Calculations on AlB3N4 [P-4m2] (+3.6% biaxial strain in the (001) plane, other dimensions held) with CHGNet 0.3.0 (machine-learned potential) yield an energy relative to the unstrained cell of 31.13 meV/atom and a mean in-plane stress, positive in tension of 19.50 GPa.